Within r²SCAN+U, FeTiSbO6 (space group P4_2nm) is found to have an E_form of -2.22 eV/atom.
In experiments on ZnTe (F-43m), the electronic permittivity is 7.28 (300 K). In experiments on ZnTe (cubic, point group -43m, F-43m), the refractive index is 3.06 (single crystal, at 589 nm). Within r²SCAN and r²SCAN+rVV10, ZnTe (space group P6_422) is found to have an ε∞ of 10.9, an ionic contribution to the dielectric constant of 5.34, a refractive index n of 3.30, a birefringence δ of 0.380, a below-gap reflectance of 0.286 and an electronic polarizability αe of 9.33 Å³ per formula unit.
Within r²SCAN, MgTiNi2Bi2 (space group I-42d) (T/K = 300) is found to have a grain-interior phonon thermal conductivity parallel to a at 100 nm grain size of 4.2 W m⁻¹ K⁻¹, a lattice thermal conductivity along the b axis within a single 100 nm grain of 4.2 W m⁻¹ K⁻¹ and a lattice contribution to the thermal conductivity along c within one grain of size 100 nm of 3.9 W m⁻¹ K⁻¹.
ZnNi4O5 (space group C2/m) was studied in r²SCAN+U and HSE06, where its static dielectric constant κ equals 13.4.